Calculated properties

HSE06-D3(BJ)//r2SCAN+rVV10 gives the etch step (*O)3SiH + HCl(g) → (*O)3SiCl + H2(g) (HCl replacing H) on α-cristobalite SiO2(101) with 4.9 single silanols per nm² (1.63 nm² cell) (remark: not checked against measurements) an adsorption energy before reaction (negative if bound) of -0.50 eV, a reaction energy (from the separated reactants to the separated products) of -0.89 eV, a reaction energy (from the separated reactants to the adsorbed products, before desorption) of -0.98 eV and a desorption energy of the gaseous product of 0.09 eV.
r2SCAN+rVV10 predicts that the reaction Si-H* + RuCp2 → Si-Ru(C5H5)* + CpH (ligand exchange on a hydrogen-ended surface) on Si(100) (2×1) surface with two H per dimer, one on each dimer atom (surface cell area 1.18 nm²) (remark: not checked against measurements) has an adsorption energy before reaction (negative if bound) of -0.56 eV and a reaction energy (from the separated reactants to the separated products) of 1.32 eV.
RPBE//r2SCAN+rVV10 gives the etch step (*Ge)2(*GeH)SiF + HF(g) → (*Ge)(*GeH)SiF2 + *GeH (HF breaking the Si-Ge back bond) on H-covered Si0.5Ge0.5(100) surface (2×1, 1 H on each dimer atom) (Si site with initial bond lengths Si-F 1.61 Å and Si-Ge 2.38, 2.39, 2.45 Å, breaking the 2.39 Å bond, 1.22 nm² cell) (remark: not checked against measurements; one random arrangement of the alloy) an adsorption energy before reaction (negative if bound) of -0.06 eV and a reaction energy (from the separated reactants to the product) of -0.36 eV.
r2SCAN+rVV10 predicts that the etch step HF(g) → F (on 1 Ga) + H (on 1 O) (HF splitting its H-F bond, starting over Ga and O) on bare amorphous InGaZnO4 (1.16 nm² cell) (remark: not checked against measurements; one patch of a glass that a learned potential made) has an adsorption energy before reaction (negative if bound) of -0.58 eV and a reaction energy (from the separated reactants to the product) of -1.83 eV.